Computed values

With HSE06+D3(BJ), we obtain for monoclinic NbTaPtS4Se2 in Cm a calculated band gap of 0.00 eV. Calculations on Ga_Zn in monoclinic Zn2Ca3As4 in C2/m (1/8 substitution) with PET-OMat-S (machine-learned potential) yield a substitution energy of 0.22 eV. With N12, we obtain for YZr3C2S2 in P3m1 (remark: doubtful: it includes the strain energy of another functional's geometry) a formation energy of -1.28 eV/atom. With r²SCAN, we obtain for Ag substituting for Mg (12-fold site) in Mg9LaGa3 in P-1 (1 in 18) a density of states within about 0.4 eV of the Fermi level of 0.357 states/eV per atom. With HSE, we obtain for a (110) slab of tetragonal NiPd5 in P4/mmm (5.8 Å thin film) a magnetic moment of 0.53 μB/atom. With MACE-MPA-0 (machine-learned potential), we obtain for neutral v_Se (site 1 of 2) in trigonal Pb6S2Se3Te in P-3m1 (48-atom host supercell, chemical potentials taken from the elemental phases) a formation energy of 1.83 eV. Calculations on Y_V in ilmenite-type VCuO3 in R-3 (1/8 substitution) with HSE yield a calculated gap between filled and empty levels of 0.239 eV, a net spin moment of the cell of 2 μB and a largest spin moment on one atom of 0.643 μB. With GGA-PBEsol, we obtain for K2In2AsP in P-1 (remark: doubtful: it relaxed to a cell whose proportions differ from the given one's by over 8%) an electron effective mass of 0.19 m_e. With r²SCAN, we obtain for Pb substituting for Ga in Ga4NPAs2 in I-42m (1 in 16) a substitution energy of 2.16 eV. Calculations on a neutral Ga vacancy (site 5 of 5) in Ga5N4As in R3m (30-atom cell) with r²SCAN yield a density of states within about 0.4 eV of the Fermi level of 0.175 states/eV per atom. With GGA-PBEsol, we obtain for trigonal PbLi2F6 in P-31m (remark: without LO-TO splitting) a highest zone-center phonon of 495 cm-1. Calculations on a (001) slab of orthorhombic BeCsF3 in P212121 (19.4 Å thin film) with HISS yield a calculated smallest direct gap of 9.301 eV. Calculations on the (10-11) surface of La2Pd6Sn in P-3m1 (3.9 Å film) with PET-OMAD-S (machine-learned potential) yield a surface energy of 1.21 J/m2. Calculations on cubic In4Au3PdZr4Mg4 in P-43m with GGA-PBEsol yield an energy of mixing from MgZrPdIn and MgZrAuIn in the F-43m structure of -7.091 meV/atom. Calculations on orthorhombic Zr2SSe3 in Pmn21 with r²SCAN+D3(BJ) yield an electron effective mass of 0.64 m_e. Calculations on neutral v_Ir in tetragonal RhIrBaP2 in I-4m2 (25-atom host supercell) with HSE12s yield a density of states within about 0.4 eV of the Fermi level of 0.429 states/eV per atom. With HISS, we obtain for a (100) slab of tetragonal SnInMg2Sr in I4mm (11.7 Å thin film) (remark: doubtful: the k-mesh, or the interpolation on it, may be too coarse) a work function of 3.61 eV. With r²SCAN+rVV10, we obtain for neutral v_Zr (15-fold site) in monoclinic MnZr10Sb5 in C2 (32-atom host supercell) a density of states within about 0.4 eV of the Fermi level of 0.776 states/eV per atom, a spin polarisation near the Fermi level of 1.08 %, a net spin moment of the cell of 6.099 μB and a largest spin moment on one atom of 3.741 μB. Calculations on neutral Ga_Rh (6-fold site) in orthorhombic GaRh5S8 in F222 (28-atom host supercell) with r²SCAN yield a mean outward shift of the defect site's first shell of neighbours of 0.067 Å and a largest shift of a host atom of 0.121 Å. Calculations on Pt_Ir in tetragonal Ir2MoMg in P4/mmm (1/16 substitution) with r²SCAN yield a density of states within about 0.4 eV of the Fermi level of 0.513 states/eV per atom. With GGA-PBEsol, we obtain for Cu_Mn (12-fold site) in cubic Mn23C6 in Fm-3m (1/23 substitution) (remark: doubtful) a density of states within about 0.4 eV of the Fermi level of 1.039 states/eV per atom, a spin polarisation near the Fermi level of 2.69 %, a net spin moment of the cell of 8.928 μB and a largest spin moment on one atom of 1.539 μB. Calculations on the (0001) surface of Ta2W5 in R-3m (12.9 Å film) with r²SCAN+SOC yield a surface energy of 3.72 J/m2. With r²SCAN, we obtain for Mg substituting for Al in Nb2AlC MAX phase in P63/mmc (1 in 8) a substitution energy of 1.03 eV. Calculations on monoclinic Pb3Sn4GeSe2Te6 in Pm with r²SCAN (remark: doubtful: it includes the strain energy of another functional's geometry) yield an energy of mixing from Sn2Ge2SeTe3 and Sn2Pb2SeTe3 in the R3m structure of 7.941 meV/atom.